Simulation summary

Compound & Space group & Functional & Volume [Å³ per atom] \\
\hline
Al$_2$Te$_4$O$_{11}$ & P2$_1$/c, #14 & r²SCAN & 14.4 \\
Ca10Sb4O3 & I4/mmm & r2SCAN+rVV10 & 23.2 \\
Ra$_3$SbO & Pm$\bar{3}$m, #221 & r2SCAN+rVV10 & 34.2 \\
Li$_4$PbMnO$_6$ & C2/c, #15 & r2SCAN+U & 9.7 \\